Computed values

Calculations on SrRuF6 (R-3m) with r2SCAN yield a conduction-band effective mass of 24.00 mₑ. With r2SCAN+U, we obtain for V3O2F6 (P-1) a conduction-band effective mass of 2.60 mₑ. Calculations on SrBOF3 (P21/c) with r2SCAN yield a conduction-band effective mass of 0.57 mₑ. With r2SCAN, we obtain for KH2F3 (C2/c) a conduction-band effective mass of 0.59 mₑ.